Calculated properties

| crystal | space group | case | functional | mean bond length d_C–In from the defect C to its 3 nearest In atoms (64-atom host supercell, 1×1×1 k-mesh) [Å] |
|---|---|---|---|---|
| zincblende InP | F-43m | C substitutional on P adjacent to a P-site vacancy (C<sub>P</sub>–V<sub>P</sub>), q = +2, point group Cs | RPBE at r2SCAN's lattice | 2.206 |